{"compound": "Ag₂HgSiS₂Se₂", "space_group": "C2", "method": "PBEsol", "computed electronic band gap [eV]": 0.28}
{"compound": "Ga5N2P2As", "space_group": "Imm2", "system": "+1% uniaxial strain along [010]", "method": "HSE06", "computed electronic band gap [eV]": 1.35}
{"compound": "Al5As4Sb", "space_group": "I-4", "system": "+2.25% uniaxial strain along [001], other dimensions held", "method": "PBEsol", "computed electronic band gap [eV]": 1.21}
{"compound": "CIF₃", "space_group": "Cmc2₁", "system": "-1.5% biaxial strain in the (010) plane", "method": "HSE06+D3", "computed electronic band gap [eV]": 4.65}